a 4-atom W cluster on Ag(111), lowest form found, unreacted with the surface by r2SCAN+rVV10 (remark: this method missed its lab check; rests on an intact structure that is metastable against reacting with the surface) -> energy cost of splitting off one atom as an isolated adatom 3.36 eV